Computed values

With r2SCAN, we obtain for Y2ScAlO6 (space group P-6m2, no. 187) (+1% biaxial strain in the (0001) plane) a lowest optical phonon frequency at Γ (imaginary shown as negative) of 106.2 cm^-1.

With EAM (force field), we obtain for Pd5Co3Ni2 (space group Cmmm) a lowest optical phonon frequency at Γ (imaginary shown as negative) of 89.42 cm^-1.

With PET-OMat-S (machine-learned potential), we obtain for Li2Mn3VO8 (space group C2/m) a lowest optical phonon frequency at Γ (imaginary shown as negative) of 141.7 cm^-1.

Calculations on cubic Cs2ZrI6 with PBEsol yield a lowest optical phonon frequency at Γ (imaginary shown as negative) of 13.60 cm^-1, a mean electronic dielectric constant ε∞ of 4.773, a static refractive index n(0) averaged over directions of 2.185 and a birefringence (ne − no) of 0.000.

Calculations on a free-standing 2D crystal of CoCl2 with r2SCAN yield a lowest optical phonon frequency at Γ (imaginary shown as negative) of 159.0 cm^-1.

With PET-MAD-S 1.6 (machine-learned potential), we obtain for β-Sn3N4 a lowest optical phonon frequency at Γ (imaginary shown as negative) of 45.28 cm^-1.

With PBE, we obtain for ZnAl6SiN8 (space group Pm, no. 6) (+0.75% biaxial strain in the (010) plane) a lowest optical phonon frequency at Γ (imaginary shown as negative) of 165.9 cm^-1 and a mean electronic dielectric constant ε∞ of 4.768.

With MACE-MPA-0 (machine-learned potential), we obtain for CoPtCu2 (space group Pmmm, no. 47) a lowest optical phonon frequency at Γ (imaginary shown as negative) of 86.65 cm^-1.